Calculated properties

According to r2SCAN with HSE06 band edges, Fe_Si in orthorhombic N₂OSi₂ (space group Cmc2₁) (remark: such peaks were too low in GaN; this method missed its lab check on levels) has a PL band maximum ħω_max for radiative capture of a CBM electron in charge state 0 of 4.08 eV. At the r2SCAN with HSE06 band edges level, Ga on Hf's site in HfZrO4 (space group P21) (an ordered alloy) (remark: such peaks were too low in GaN; this method missed its lab check on levels) shows a PL band maximum ħω_max for radiative capture of a CBM electron in charge state 0 of 3.63 eV. According to r2SCAN+rVV10 with HSE06 band edges, Bi_S in tungstenite (S₂W) (space group P6₃/mmc) (remark: such peaks were too low in GaN; this method missed its lab check on levels) has a PL band maximum ħω_max for radiative capture of a CBM electron in charge state 0 of 1.20 eV. At the r2SCAN with HSE06 band edges + a polaron self-interaction correction level, La_Hf in monoclinic HfO₂ (space group P2₁/c) (remark: a charge may not be stable; such peaks were too low in GaN; this method missed its lab check on levels) shows a PL band maximum ħω_max for radiative capture of a CBM electron in charge state 0 of 3.66 eV. According to r2SCAN with HSE06 band edges, Zn_La in A-type La₂O₃ (remark: such peaks were too low in GaN; this method missed its lab check on levels) has a PL band maximum ħω_max for radiative capture of a CBM electron in charge state 0 of 2.81 eV. According to r2SCAN with HSE06 band edges, Mnᵢ in monoclinic O₂Zr (space group P2₁/c) (remark: a lower state may be missing; such peaks were too low in GaN) has a PL band maximum ħω_max for radiative capture of a CBM electron in charge state +3 of 1.92 eV. At the r2SCAN with HSE06 band edges level, Sn_Mg in tetragonal F₂Mg (remark: a charge may not be stable; such peaks were too low in GaN) shows a PL band maximum ħω_max for radiative capture of a CBM electron in charge state +1 of 2.90 eV. According to r2SCAN with HSE06 band edges, Pt_Ga in CuAu-I Ga₀.₅Al₀.₅As (ordered alloy) (remark: such peaks were too low in GaN) has a PL band maximum ħω_max for radiative capture of a CBM electron in charge state 0 of 0.84 eV. According to r2SCAN with HSE06 band edges, Mo_In in c-In₂O₃ (Wyckoff position 24d, coordinated by 6 O at an average distance of 2.19 Å) (remark: a lower state may be missing; such peaks were too low in GaN) has a peak photon energy emitted if hole capture by the +2 charge state is radiative of 1.01 eV. According to r2SCAN with HSE06 band edges, Niᵢ in monoclinic ordered Sc₀.₁₂₅Al₀.₈₇₅N (space group Cm) (ordered alloy) (remark: a lower state may be missing; such peaks were too low in GaN) has a peak photon energy emitted if hole capture by the 0 charge state is radiative of 2.25 eV. At the r2SCAN with HSE06 band edges + a polaron self-interaction correction level, Er on Ga's site in GaAl7N8 (space group Cm) (an ordered alloy) (remark: such peaks were too low in GaN) shows a PL band maximum ħω_max for radiative capture of a CBM electron in charge state +1 of 4.20 eV. According to r2SCAN with HSE06 band edges + a polaron self-interaction correction, Cu_Zn in zinc blende SeZn (space group F4̄3m) (remark: such peaks were too low in GaN; this method missed its lab check on levels) has a PL band maximum ħω_max for radiative capture of a CBM electron in charge state 0 of 1.09 eV.